Calculated properties

[transition-state theory on rev-vdW-DF2//r2SCAN+rVV10] hydroxylated (-111) surface of monoclinic HfO2 with terminal and bridging OH coverages of 2.3 and 2.3 nm⁻², respectively, reaction C4H9S* → C4H8 + S* + H* at a full inhibitor layer of butanethiol (bound by BuSH + OH* → C4H9S* + H2O; 3.8 per nm²), 1.31 nm² cell (remark: r2SCAN+rVV10 missed its lab check on layers' densities and losses; with estimated vibrations): log10 of the forward rate coefficient in s⁻¹ at 250 °C = -10.9